{"compound": "rhombohedral B6 La1 Ni12", "space_group": "R-3m, #166", "method": "DFT (PBE)", "magnetic moment [μB per atom]": 0.0}